Formula & Space group & Method & Distance to the convex hull [meV/atom] & Cohesive energy (E$_{coh}$) [eV atom⁻¹] & Density [g cm⁻³] \\
\hline
BaAs$_2$P & C2/m, monoclinic & r2SCAN+rVV10 & 11 & 3.78 & 4.95 \\